Calculated properties

compound & space group & system & functional & remark & result \\
\hline
gas-phase reaction IrBr⁻ → Ir⁻ + Br & - & - & ωB97M-V//ωB97X-D3(BJ) & not checked against measurements; includes a large, rough spin-orbit shift; a ground state's spin is unsure & dissociation energy at 0 K 3.48 eV \\
amorphous Al2O3 on β-Ga2O3(-201) & - & O atom (bonded to 3 Al at 1.74 to 1.93 Å; 2.8 Å from the defect's centre; 3.5 Å into the amorphous Al2O3 from the interface) at an O vacancy (charge 0; 5.4 Å into the amorphous Al2O3 from the interface) in a stack & r2SCAN ΔSCF on HSE06 geometries & atoms' shifts narrowly missed their lab check; one small model of the interface; the glass has partly ordered & defect-induced shift in the O 1s binding energy of the same atom -0.26 eV \\
(0001) face of beta-Si3N4 carrying 6.0 silicon-hydrogen bonds and 6.0 NH groups per square nanometre & - & reaction N-H* + SiMe3(NMe2) → N-SiMe3* + HNMe2 (SiMe3(NMe2) = (dimethylamino)trimethylsilane), surface cell area 1.50 nm² & ωB97M-V//r2SCAN+rVV10 with a CCSD(T) cluster correction & r2SCAN+rVV10 missed its lab check on barriers & ETS relative to the separated reactants 1.36 eV \\
adsorbed cyclo[CH2CH2CH2CH2CH2] on the Al-terminated θ-CuAl2(001) surface & - & - & r2SCAN+rVV10//rev-vdW-DF2 & the same calculation in rev-vdW-DF2 missed its lab check & adsorption energy, with more negative values meaning stronger binding -0.38 eV; formation energy referenced to gas-phase CH4 and H2 3.55 eV \\
amorphous SiO2 with 4.1 Si-CH3 per nm² & - & reaction SiMe3(NMe2) → SiMe3* + NMe2* (opening one of the surface's Si-O bonds; SiMe3(NMe2) = (dimethylamino)trimethylsilane), 1.45 nm² cell, gas at 10 Pa & transition-state theory on rev-vdW-DF2//r2SCAN+rVV10 & this method missed its lab check on sticking probabilities; a higher saddle may lie on the way; an unconfirmed saddle; may include the release of crowding strain; one patch of a glass that a learned potential made; the product can fall back, so it assumes a further step that takes 1 s; the slab may have a lower form; with estimated vibrations & log10 of the net rate per site in s⁻¹ at 150 °C, ignoring competing reactions -27.2; log10 of the net rate per site in s⁻¹ at 250 °C, ignoring competing reactions -24.9; log10 of the net rate per site in s⁻¹ at 350 °C, ignoring competing reactions -23.3; log10 of the net rate per site in s⁻¹ at 450 °C, ignoring competing reactions -22.2 \\
gaseous Ru(C5H4Br)(C5H5) (C5H4Br has SMILES Brc1ccc[cH-]1) & - & from the crystal with space group P21/m, 2 formula units per primitive cell & rev-vdW-DF2 & - & permanent dipole moment 1.87 D; lowest harmonic vibrational frequency 25 cm⁻¹; mean distance between bonded ruthenium and carbon atoms 2.181 Å \\
palladium (111) surface, bare before adsorption, with 22.9 × 10¹⁴ H atoms/cm² adsorbed & - & removal of one surface atom as Pd(g), 0.79 nm² supercell & rev-vdW-DF2//r2SCAN+rVV10 & not checked against measurements; an upper bound; its electronic state is in doubt; r2SCAN+rVV10's magnetism here may be an artefact & removal energy at the easiest site found, with any ligands taken from the surface 5.24 eV \\
zircon-type hafnium silicate & - & O-site N, charge +3, spin 1, about C1 symmetry, nucleus: O with 1 Si at 1.63 Å and 2 Hf at 2.10 to 2.26 Å, 2.88 Å from the atom with the most spin & PBEsol on HSE06 geometries & this charge is never the stable one; a lower, rearranged state exists & isotropic part of the ¹⁷O hyperfine tensor -1.64 MHz; anisotropic part b of the ¹⁷O hyperfine interaction (A∥ = a_iso + 2b) -1.31 MHz; ¹⁷O quadrupolar coupling constant CQ -2.55 MHz; N↑ − N↓ in the atom's Voronoi cell 0.014 electrons \\
the Al vacancy on Al-terminated L10 TiAl(001) & - & ideal cut, lowest-energy termination & PBEsol & not checked against measurements & effective formation energy E_f,eff at T = 300 °C, referenced to the stoichiometric bulk 0.77 eV \\
ZrF4 (β polymorph), (100) surface & - & reaction Zr* + 4 F* + 3 C2H6(g) → Zr vacancy + ZrF(C2H5)3(g) + 3 HF(g) at a top Zr atom (originally bonded to 6 F), 1.54 nm² supercell & r2SCAN+rVV10 & this method missed its lab check on which materials etch & overall ΔE per removed atom 11.05 eV \\
cobalt disilicide & Fm-3m & Co-site Fe & PBEsol + defect scattering theory & not checked against measurements & residual resistivity per atomic percent in the dilute limit 1.11 μΩ cm per at.% \\
a-InGaZnO4 (cooling rate 270 K/ps) & - & In atom (bonded to 5 O; 2.57 Å from the defect) at an O vacancy holding two H (charge +2; as one H on metal and a hydroxyl; the missing O was bonded to 3 Zn; nearest metals Zn at 1.8 Å, Zn at 2.2 Å, Zn at 2.5 Å, Zn at 3.2 Å and In at 3.7 Å) & LAK on r2SCAN geometries & such values missed their lab check, which had only other elements; a learned potential made the glass & C_Q(¹¹⁵In) -192 MHz \\
an adatom of P on free-standing monolayer h-BN & - & - & dielectric-dependent range-separated hybrid r2SCAN & the conduction band edge is a weakly bound state; such values missed their lab check & charge-state transition level (+1/0) under the CBM 5.78 eV; charge-state transition level (0/−1) under the CBM 2.23 eV \\
the reaction HCOOH* → HCOO* + H* on Mo(110) precovered with 7.1 F per nm² & - & 1.12 nm² cell & harmonic transition-state theory on RPBE//rev-vdW-DF2 & the layer rearranges into a higher form than its reference, and a lower one may exist; further bonds break past the saddle & lg(k_fwd/s⁻¹) at 200 °C 6.6; lg(k_fwd/s⁻¹) at 300 °C 7.7; lg(k_fwd/s⁻¹) at 400 °C 8.6; log10 kb (s⁻¹ per site, unit coverages) at 300 °C 0.6 \\
gaseous SiFBrI2 & - & name: bromofluorodiiodosilane & ωB97M-V//ωB97X-D3(BJ) & - & I 5p AO contribution to the ionized MO (vertical ionization) 97 %; RMS radius of the vertically ionized orbital 2.5 Å \\
4H-SiC(0001) with 1 ML of H (one atop each surface Si) & - & MoOCl4 adsorbed, surface cell area 0.98 nm² & optB88-vdW//r2SCAN+rVV10 & not checked against measurements; an electron probably moves on adsorption; on the hexagonally stacked one of this polytype's two terraces & adsorption energy for molecular (undissociated) adsorption, negative if favourable -0.54 eV \\
alpha-arsenic telluride & C2/m & interstitial Mg atom & r2SCAN+rVV10 with HSE06 band edges & a further charge may be stable; a lower state may be missing; this method missed its lab check & maximum stable charge state 2 e \\
MeOH adsorbed on hydroxylated monoclinic HfO2(001), with 7.6 bridging OH per nm² & - & coverage 0.95 per nm², intact & r2SCAN+rVV10 & not checked against measurements & Ead (negative values indicate attraction to the surface) -1.15 eV \\
clean tungsten (110) surface & - & reaction MoO2Cl2 → MoO2Cl* + Cl* at a full inhibitor layer of 3-hexyne (bound by hexyne → C6H9* + ½ H2; 3.4 per nm²), less one molecule per cell,, at a gas pressure of 10 Pa, in a 1.48 nm² simulation cell & transition-state theory on rev-vdW-DF2//r2SCAN+rVV10 & not checked against measurements; an unconfirmed saddle; the product can fall back, so it assumes a further step that takes 1 s; with estimated vibrations & log10 of the net rate per site in s⁻¹ at 250 °C, ignoring competing reactions 2.5; log10 of the net rate per site in s⁻¹ at 400 °C, ignoring competing reactions 2.0; log10 of the net rate per site in s⁻¹ at 550 °C, ignoring competing reactions 1.6 \\
In-Ga-O in the amorphous phase (In:Ga at. ratio 1:1) & - & In atom (neighbours O at 2.12, 2.13, 2.18, 2.19 and 2.29 Å; nearest metal Ga at 3.06 Å; 5.94 Å from the defect) at an O vacancy holding one H (charge 0; as H on metal; the missing O was bonded to 3 In; nearest metals In at 1.9 Å, In at 2.1 Å, Ga at 3.2 Å, In at 3.3 Å and In at 3.5 Å) & HSE06 on r2SCAN geometries & not checked against measurements; a learned potential made the glass; it may ionize in a larger cell; this method's Ga and In couplings were 30 to 70% too small in two measured radicals; the isotropic part lacks core polarization; this form is never the stable one in HSE06 & Fermi contact term for ¹¹⁵In 95.0 MHz; weakest principal hyperfine coupling to the indium-115 nucleus 95.0 MHz; principal value of A(¹¹⁵In) with the second-largest magnitude 95.0 MHz; ¹¹⁵In A-tensor principal value (largest by absolute value) 96.0 MHz \\
the aqueous cleavage of the Ge-H bond of GeH(GeH3)F-H (a cluster model of germanium) by HF2⁻ & - & 3 further explicit waters, etchant at 1 mol/L, direct path with no adduct & ωB97M-V/SMD//B3LYP-D4 & this method missed its lab check; ωB97M-V's barriers for Ge and SiGe are far above those from measured etch rates & Gibbs energy of activation at 25 °C taken as the largest increase from the reactants or any preceding minimum 121.6 kJ mol⁻¹; log10(k_Eyring/s⁻¹) per bond at 25 °C with 1 mol/L etchant -8.5; log_10 of the per-bond second-order Eyring rate constant (M⁻¹ s⁻¹) at 25 °C in the dilute limit -8.5 \\
monoclinic ZrO2 & P21/c & Cr on Zr's site, net spin 2 μB at charge 0 and 3 μB at charge -1 & r²SCAN & such energies were too low in their lab check & Eem for electron capture at q = 0 (vertical, if radiative) 1.83 eV; vertical photoionization energy for electron emission from charge state -1 3.86 eV \\
gaseous PtI4 & - & name: platinum tetraiodide & PBE0-D3(BJ)//ωB97X-D3(BJ) & not checked against measurements; probably a little low, as the bonds to iodine come out too short & EA_vert 3.94 eV; first VDE of the corresponding monoanion 4.10 eV \\
ZnEt2 adsorbed on a free sheet of graphene & - & coverage 0.77 per nm², intact & rev-vdW-DF2//r2SCAN+rVV10 & not checked against measurements & Ead (negative values indicate attraction to the surface) -0.47 eV \\